According to DFT (r2SCAN), interstitial potassium in triclinic Fe$_3$Al$_2$Si$_3$ in #2 (remark: with one Al atom pushed out of its site) has an intercalation voltage for one added K atom of -7.55 V and a lattice volume expansion due to a single potassium interstitial of 32.9 Å³.